* InGaAsSb [P3m1], strained +1.5% in shear between [0001] and [1-100]: DFT-PBEsol (remark: without LO-TO splitting) highest optical phonon frequency at Γ 238 cm^-1